crystal; case; theory; remark; quadrupole coupling C_Q of ⁶⁷Zn [MHz]
InGaZnO4 with an amorphous structure; "Zn atom (bonded to 3 O and 1 H; to 4 O without the defect; 1.77 Å from the defect) at interstitial H (charge -1; as H on metal; nearest metals Ga at 1.6 Å, Zn at 1.8 Å, Zn at 2.9 Å, Zn at 3.2 Å and Zn at 3.3 Å)"; LAK on r²SCAN geometries; "such values missed their lab check; a learned potential made the glass; the structure isn't a minimum in HSE06; usually not the lowest form at this charge"; 36.2